{"formula": "CaFAt", "case": "Lu-for-Ca substitution in a sheet, on 1 of 8 sublattice sites", "xc": "r2SCAN", "remark": "doubtful", "conduction band minimum below the vacuum level [eV]": 2.18}
{"formula": "PbB2Se4", "sg": "I422", "case": "P-for-Se substitution, on 1 of 16 sublattice sites", "xc": "r2SCAN+rVV10", "net spin magnetisation per cell [μ_B]": 1, "maximum atom-resolved spin moment [μ_B]": 0.234}
{"formula": "Ba6NO3F2(010) surface", "sg": "C2/m", "case": "11.7 Å thick film", "xc": "r2SCAN+D3(BJ)-ATM", "mean density of states in a window of roughly ±0.2 eV centred on E_F [states/eV per atom]": 0.313}
{"formula": "ordered Na0.8Li0.2I", "sg": "Immm", "xc": "PET-MAD-S 1.6 (machine-learned potential)", "ΔH_f [eV atom⁻¹]": -1.58}
{"formula": "Ba2AgGa3", "sg": "Fmmm", "case": "K-for-Ba substitution (next to 2 Ag and 10 Ga), on 1 of 8 sublattice sites", "xc": "PET-MAD-S 1.6 (machine-learned potential)", "substitutional energy [eV]": 1.37}
{"formula": "HfTi6SiC4", "sg": "P-6m2", "case": "Zr-for-Ti substitution (site 2 of 3), on 1 of 24 sublattice sites", "xc": "PBEsol", "mean density of states in a window of roughly ±0.4 eV centred on E_F [states/eV per atom]": 0.449}
{"formula": "Sr4ZnIn", "case": "(110) film, t ≈ 8 Å, outermost In atoms replaced with Cd", "xc": "rMS-RPBEl", "mean density of states in a window of roughly ±0.2 eV centred on E_F [states/eV per atom]": 0.909}
{"formula": "gamma-Nb4N3", "sg": "I4/mmm", "case": "Au substituting for Nb (5-fold site), 1 in 20", "xc": "PBEsol", "mean density of states in a window of roughly ±0.4 eV centred on E_F [states/eV per atom]": 0.420}
{"formula": "L10 VRh", "case": "Nb-for-Rh substitution, on 1 of 16 sublattice sites", "xc": "r2SCAN-L", "mean density of states in a window of roughly ±0.4 eV centred on E_F [states/eV per atom]": 1.024}
{"formula": "Mg4In3", "sg": "P63/m", "case": "Pb-for-Mg substitution (next to 9 In and 3 Mg), on 1 of 16 sublattice sites", "xc": "r2SCAN", "remark": "doubtful", "substitutional energy [eV]": 0.46}
{"formula": "InGaPSb", "sg": "Cm", "case": "Cd substituting for In (next to 1 P and 3 Sb), 1 in 9", "xc": "HSE06", "remark": "doubtful: it includes the strain energy of another functional's geometry", "substitutional energy [eV]": 0.69}
{"formula": "ordered Cd0.25Hg0.75S0.25Te0.75", "sg": "Amm2", "case": "Sb-for-Te substitution (next to 4 Hg), with 16.7% antimony", "xc": "r2SCAN", "cell length a [Å]": 4.493, "b lattice parameter [Å]": 9.112, "c-axis lattice parameter [Å]": 12.77, "average bond length at the dopant site (4 nearest neighbors) [Å]": 2.721, "atomic volume change ΔΩ/Ω_0 [%]": -0.630}